We ran r2SCAN+rVV10 on a surface Al atom (bonded to 9 Al, and to Al of the adsorbate; 0.1 Å above the adsorbate-free surface's top heavy atom) beside intact adsorbed AlCl3 on bare Al(111) (coverage 0.91 per nm²) and found that its shortest Al–Al bond is 2.81 Å, its maximum Al–Al bond length is 2.88 Å and its bond length from surface Al to adsorbate Al is 2.59 Å.